Simulation summary

Q: What does r2SCAN give for Lu2YSc3O9 in P3m1 (+1.5% biaxial strain in the (0001) plane)?
A: The (0001) out-of-plane strain is -1.722 %.

Task: estimate the PBEsol result for LuNbO₂ in No. 166.
Answer: crystallographic density Dx 10.84 g/cm^3, average nearest-neighbour interatomic distance 2.238 angstrom, a 3.225 angstrom, lattice parameter c 15.29 angstrom and ⟨d⟩ from the Lu site to its 6 NNs 2.218 angstrom

Task: estimate the r2SCAN+SOC result for AuGa₃ in No. 223 (at 5 GPa) (remark: doubtful).
Answer: density of states N(E) averaged over approximately EF ± 0.2 eV 0.372 states/eV per atom

Task: estimate the PBEsol result for Cu2As in P4/nmm.
Answer: density of states N(E) averaged over approximately EF ± 0.2 eV 0.327 states/eV per atom

Q: What does LDA give for cubic barium difluoride (+1.6% uniaxial strain along [111])?
A: The mean electronic dielectric constant ε∞ is 2.367.
In the lab, unstrained BaF2 (Fm-3m) shows an electronic permittivity of 2.16.

Q: What does WC give for ScAlN2 in P3m1?
A: The computed direct band gap is 3.112 eV.

Q: What does LAK give for a free-standing 2D crystal of InSbSeTe₂ (-0.5% biaxial strain in its plane) (remark: doubtful)?
A: The ionization energy is 5.55 eV.

Task: estimate the PBE result for LuNiSn in No. 62.
Answer: largest atomic spin magnetic moment 0.000 μB

Task: estimate the PET-OMAD-S (machine-learned potential) result for InGa₂P₃ in No. 156 (-3.6% biaxial strain in the (11-20) plane, other dimensions held) (remark: without LO-TO splitting).
Answer: highest optical phonon frequency at Γ 401 cm-1

Q: What does PET-OMat-S (machine-learned potential) give for HfTiGe₂Si₂ in No. 22 (-2% uniaxial strain along [100])?
A: The E_strained − E_unstrained is 4.830 meV per atom and the stress along the uniaxial loading direction (positive for tension) is -4.909 GPa.

Q: What does GFN1-xTB (tight binding) give for NiSi2 in Fm-3m?
A: The lowest ω_opt(Γ) (< 0 if imaginary) is 175.1 cm-1.

Task: estimate the LDA result for SnGe in Imm2.
Answer: V/N 28.4 Å^3/atom

Task: estimate the r2SCAN result for ordered TiSi₀.₅Ge₀.₅ in No. 10 (-3.6% uniaxial strain along [100]).
Answer: computed band-gap energy 0.00 eV

Task: estimate the LDA result for ordered SnS₁.₂₅Te₀.₇₅ in No. 8 (+1.5% biaxial strain in the (100) plane).
Answer: density of states N(E) averaged over approximately EF ± 0.4 eV 0.242 states/eV per atom

Q: What does PBEsol give for norsethite BaMgC₂O₆ in No. 167 (at 12 GPa)?
A: The directional harmonic mean hole mass ⟨1/mh*⟩⁻¹ is 2.034 m_e.

Task: estimate the PBEsol result for Sc₃InAl₄N₈ in No. 166.
Answer: computed direct band gap 1.367 eV

Task: estimate the rSCAN result for ScTaFe₃Pt₃ in No. 115 (+2% biaxial strain in the (001) plane).
Answer: total magnetic moment per atom 0.73 Bohr magnetons per atom

Q: What does PBEsol give for InGaAlN₃ in No. 36 (+1.5% biaxial strain in the (010) plane, other dimensions held) (remark: doubtful)?
A: The directional harmonic mean hole mass ⟨1/mh*⟩⁻¹ is 0.466 m_e.

Q: What does r2SCAN give for sillimanite (Al₂SiO₅) (-0.8% biaxial strain in the (100) plane)?
A: The directional harmonic mean hole mass ⟨1/mh*⟩⁻¹ is 2.508 m_e, the E_strained − E_unstrained is 1.531 meV per atom and the ⟨σ∥⟩ (tension positive) is -2.742 GPa.

Q: What does PBE give for Ag₂CdPb in No. 225 (remark: without LO-TO splitting)?
A: The highest optical phonon frequency at Γ is 87 cm-1.

Task: estimate the LDA result for a free-standing 2D crystal of GeSb₂Se₄ (+0.75% biaxial strain in its plane) (remark: doubtful).
Answer: E_vac − EF 5.78 eV

Q: What does r2SCAN give for TiTaNb₂Co₈ in No. 160 (-3% biaxial strain in the (0001) plane)?
A: The a is 4.558 angstrom, the lattice parameter c is 23.56 angstrom, the crystallographic density Dx is 10.41 g/cm^3, the average nearest-neighbour interatomic distance is 2.413 angstrom, the shortest Nb–neighbor distance in the first coordination shell is 2.664 angstrom and the longest Nb bond length in the first coordination shell is 2.928 angstrom.

Task: estimate the rev-vdW-DF2 result for ScB₃N₄ in No. 12.
Answer: ⟨d⟩ from the Sc site to its 3 NNs 2.169 angstrom

Task: estimate the GW (G₀W₀@PBE) result for Hf2PtS4Se2 in P-3m1.
Answer: computed direct band gap 1.879 eV

Q: What does HSE06@PBE give for KBiHf₂O₆ in No. 25 (at 2.5 GPa)?
A: The computed band-gap energy is 5.03 eV.

Q: What does optB88-vdW give for ordered AlSb₀.₆As₀.₄ in No. 119?
A: The directional harmonic mean hole mass ⟨1/mh*⟩⁻¹ is 0.203 m_e.

Q: What does PBEsol give for CdZnSSe in R3m?
A: The lowest ω_opt(Γ) (< 0 if imaginary) is 45.42 cm-1.

Task: estimate the PBE result for a free-standing 2D crystal of Al₂BN₃ (+1% biaxial strain in its plane) (remark: without LO-TO splitting).
Answer: highest optical phonon frequency at Γ 1074 cm-1

Task: estimate the PBEsol result for PbSi₃C₂Ge₂ in No. 8 (+0.5% biaxial strain in the (001) plane).
Answer: a 11.01 angstrom, length of lattice vector b 3.096 angstrom, lattice parameter c 8.596 angstrom, crystallographic density Dx 5.313 g/cm^3, average nearest-neighbour interatomic distance 2.102 angstrom and shortest Si–neighbor distance in the first coordination shell 1.842 angstrom

Q: What does HSE06@PBE give for Ga₄Al₂P₃As₃ in No. 8 (+3% uniaxial strain along [010])?
A: The computed band-gap energy is 1.43 eV.

Q: What does PBE give for Pd₃AgCu₂Sn₂ in No. 6 (+1.6% biaxial strain in the (001) plane, other dimensions held)?
A: The density of states N(E) averaged over approximately EF ± 0.2 eV is 0.397 states/eV per atom, the E_strained − E_unstrained is 5.925 meV per atom and the ⟨σ∥⟩ (tension positive) is 3.576 GPa.

Q: What does PBE give for yttrium orthotantalate in No. 115?
A: The computed band-gap energy is 2.40 eV.
Experimentally, YTaO4 (phase not stated) has an optical gap of 5.0 eV (luminescence excitation spectrum).